pristine Cu(111), HfCl4 adsorbed on a full inhibitor layer of 1-hexyne (bound by BuCCH → C6H9* + ½ H2; 6.1 per nm²), less one molecule per cell,, 1.48 nm² surface unit cell, gas-phase pressure of 10 Pa by transition-state theory on optB88-vdW//r2SCAN+rVV10 (remark: not checked against measurements; the adsorbed precursor has a lower state, perhaps behind a barrier; with estimated vibrations) -> base-10 logarithm of the equilibrium fractional coverage of the intact adsorbate at 250 °C, without reactions -6.9
amorphous Si3N4 with 4.3 NH2 and 4.3 NH per nm², H2O adsorbed on a full inhibitor layer of acetic acid (bound by AcOH + NH2* → C2H3O2* + NH3; 4.3 per nm²), 1.16 nm² cell, gas at 10 Pa by transition-state theory on r2SCAN+rVV10 (remark: this method missed its lab check on layers' densities and losses; one patch of a glass that a learned potential made; the slab has a lower form) -> base-10 logarithm of the equilibrium fractional coverage of the intact adsorbate at 250 °C, without reactions -6.1
a-Al2O3 with an OH site density of 7.2 sites/nm², MoOCl4 adsorbed on a full inhibitor layer of acetylacetone (enol) (bound by Hacac + OH* → C5H7O2* + H2O; 3.6 per nm²), 1.11 nm² surface unit cell, gas-phase pressure of 10 Pa by transition-state theory on rev-vdW-DF2//r2SCAN+rVV10 (remark: not checked against measurements; one patch of a glass that a learned potential made; the adsorbed precursor is ionized, so this holds only at about one per cell; the slab has a lower form; with estimated vibrations) -> base-10 logarithm of the equilibrium fractional coverage of the intact adsorbate at 400 °C, without reactions -7.7
a-SiO2 with an OH site density of 4.1 sites/nm², bis(2,4-dimethylpentadienyl)ruthenium adsorbed on a full inhibitor layer of (dimethylamino)trimethylsilane (bound by SiMe3(NMe2) + H* → SiC3H9* + C2H7N; 2.8 per nm²), less one molecule per cell,, 1.45 nm² surface unit cell, gas-phase pressure of 10 Pa by transition-state theory on HSE06-D3(BJ)//r2SCAN+rVV10 (remark: not checked against measurements; one patch of a glass that a learned potential made; the slab has a lower form; with estimated vibrations) -> base-10 logarithm of the equilibrium fractional coverage of the intact adsorbate at 250 °C, without reactions -8.0